First-principles data

tetragonal SrSnO3 [I4/mcm] (biaxially strained by -3% in the (001) plane) was studied in PBEsol, where its m_e* equals 0.31 m₀.
parawollastonite-type CdSiO3 was studied in PBEsol+D3, where its m_e* equals 0.37 m₀.
Within AK13, CaSn2ZnO4 [Imm2] is found to have a m_e* of 0.33 m₀.
Within SCAN, Tl2SeCl4Br2 [I4/mmm] (-3% biaxial strain in the (001) plane) is found to have a m_e* of 0.58 m₀.
Within SCAN+rVV10, ordered Sc0.6Ga0.4N [I-4m2] (under biaxial strain of -3.6% in the (001) plane, other dimensions fixed) is found to have a m_e* of 0.84 m₀.
Within PBEsol, MgSc2SiO6 [R-3] is found to have a m_e* of 1.70 m₀.
C6H18BGaO [P21/c] was studied in HSE06+D3, where its m_e* equals 0.87 m₀.
SnPbMg2Se2Te2 [P3m1] (biaxially strained by -2% in the (0001) plane) was studied in PBEsol, where its m_e* equals 0.39 m₀.
Within r²SCAN+rVV10, C6H8Cl2N2Pd [P2/c] (-1% biaxial strain in the (010) plane) is found to have a m_e* of 1.66 m₀.
Within r²SCAN+D3(BJ), Cs3TeO3F3 [R3] is found to have a m_e* of 0.66 m₀.
Rb2LiAuH6 [I4/mmm] (+0.5% uniaxial strain along [100]) was studied in TASK (remark: doubtful), where its m_e* equals 1.33 m₀.
Within HSE06, lead indium tin oxide (PbIn2SnO6) [R-3] (pressurized to 1.5 GPa) is found to have a m_e* of 0.30 m₀.
Within WC, Li2HgSiSe4 [I-42m] is found to have a m_e* of 0.16 m₀.
Within r2SCAN, Mg2SbP3 [Cmc21] is found to have a m_e* of 0.42 m₀.
Ga2AlB2As5 [Cm] (biaxially strained by +0.5% in the (010) plane) was studied in PBEsol (remark: doubtful: the gap is so narrow that the bands may be inverted), where its m_e* equals 0.32 m₀.
Within BLYP+D3, BaCF [C2/m] ([100]–[010] shear strain: +4.5%) is found to have a m_e* of 0.90 m₀.